With ωB97X-D3(BJ), we obtain for gaseous CClBr2 (name: dibromochloromethyl radical) a C-Cl distance of 1.695 Å, a C-Br distance (center to ligand) of 1.857 Å, a Br-C-Br angle of 118 degrees and a Br-C-Cl angle of 118 degrees.
Calculations on gaseous CCl2⁺ (doublet, cation of: dichloromethylene) with ωB97X-D3(BJ) yield a C-Cl distance (center to ligand) of 1.583 Å and a Cl-C-Cl angle of 136 degrees.
With ωB97X-D3(BJ), we obtain for the reactant-side complex along the gas-phase reaction path from MoOCl$_4$ + Si(OCH$_3$)(OSiH$_3$)$_3$ to MoO(OSi(OSiH$_3$)$_3$)Cl$_3$ + CH$_3$Cl (singlet; second reactant: a molecular model of a methoxy group; surface modeled: silica) a C-Cl distance (bond that the reaction forms) of 3.21 Å and a C-Cl Mayer bond order (bond that the reaction forms) of 0.00.
Calculations on gaseous CCl2I⁺ (singlet, cation of: dichloroiodomethyl radical) with ωB97X-D3(BJ) yield a C-Cl distance (center to ligand) of 1.644 Å, a C-I distance of 2.002 Å, a Cl-C-Cl angle of 119 degrees and a Cl-C-I angle of 121 degrees.